{"compound": "SiC", "space_group": "No. 186", "system": "C-site F at the C-core Frank partial dislocation of vacancy character, 4H polytype, Burgers vector 1/4[0001], line along ⟨11-20⟩, fault plane (0001), lowest core structure found, one defect per 12.3 Å of line", "method": "HSE06 on r2SCAN geometries", "remark": "the same calculation in r2SCAN missed its lab check in Si", "segregation energy to the dislocation for charge state +1, sign chosen so that positive means attraction [eV]": 4.05, "segregation energy to the dislocation for charge state 0, sign chosen so that positive means attraction [eV]": 5.29}